Simulation summary

- Sc3In2N5 (C2/m): HSEsol computed E_gap 2.3 eV
- C1 N4 Ta2 V3(1 1 0) (I4/mmm), slab thickness = 6.3 Å: PBE density of electronic states g(E) within roughly 0.2 eV on either side of the Fermi level 0.647 states/eV per atom
- indium gallium nitride InGaN2 (R-3m): PET-MAD-S 1.6 (machine-learned potential) average volume per atom 11 Å^3/atom
- Al2 As1 P1 (P3m1), Ge_P center, doped at 1 in 9, biaxially strained by +1.2% in the (0001) plane: PET-OMat-S (machine-learned potential) energy of substitution 1.8 eV
- zirconium titanium nitride ZrTiN2 (P4/mmm): PBE length of lattice vector a 3.152 Å, lattice parameter c 4.436 Å, mass density 6.294 g/cm3, average nearest-neighbour interatomic distance 2.218 Å, shortest nearest-neighbor distance 2.218 Å
- Ag2CuSn intermetallic (Pmn2_1): PET-OMat-S (machine-learned potential) formation energy per atom 0.0 eV per atom
- SnGe5Si2 (Cm): PBE density of electronic states g(E) within roughly 0.4 eV on either side of the Fermi level 0.039 states/eV per atom
- BN (P-6m2), sheet, 1 layer: rev-vdW-DF2 lowest zone-center optical phonon frequency (negative if imaginary) 803.9 cm-1